DFT results

formula  symmetry  system  theory  remark  result
amorphous oxide with a metal composition of In:Ga:Zn = 2:3:1  -  In atom (neighbours O at 2.11, 2.11, 2.13, 2.21, 2.24 and 2.39 Å; nearest metal Ga at 2.87 Å; 4.83 Å from the defect) at an O vacancy (charge +1; the missing O was bonded to 2 In and 2 Ga; nearest metals In at 2.0 Å, In at 2.4 Å, Ga at 2.4 Å, Ga at 2.7 Å and Zn at 3.1 Å)  HSE06 on r2SCAN geometries  a learned potential made the glass; it may ionize in a larger cell; this form is never the stable one in HSE06  local s spin magnetization inside the PAW sphere 0.003 electrons; p spin population ρp inside the atom's PAW sphere 0.001 electrons; spin-up minus spin-down d occupation in the atom's PAW sphere 0.000 electrons
H2 adsorbed on Rh(111) precovered with 7.0 Cl per nm²  -  1.01 nm² cell  RPBE//rev-vdW-DF2  the same calculation in rev-vdW-DF2 missed its lab check on clean surfaces; it may split as it lands; it binds differently on the clean surface  change in adsorption energy relative to the clean surface (positive = weaker binding) 0.26 eV
monoclinic HfO2  P21/c  Cu on Hf's site, charge -1, spin 1, about C1 symmetry, nucleus: Cu with 6 O at 1.92 to 2.31 Å, part of the defect and with the most spin  HSE06 hybrid DFT  transition-metal guests' couplings missed their lab check; the ground state is unsure; the orbital term is left out, and may be large  anisotropic part (A∥ − A_iso)/2 of the ⁶³Cu hyperfine interaction -19.3 MHz
gas-phase reaction TiF4 + SiH4 → TiHF3 + SiH3F  -  -  transition-state theory on PBE0-D3(BJ)  not checked against measurements  log10 of the pseudo-first-order rate coefficient (s⁻¹) at 200 °C under 100 Pa of the co-reactant -8.1; log10 of the pseudo-first-order rate coefficient (s⁻¹) at 300 °C under 100 Pa of the co-reactant -6.0; log10 of the pseudo-first-order rate coefficient (s⁻¹) at 400 °C under 100 Pa of the co-reactant -4.6